Computed values

r2SCAN predicts that Th4MoRuC4 [Cmmm] has a V/N of 19 Å³/atom.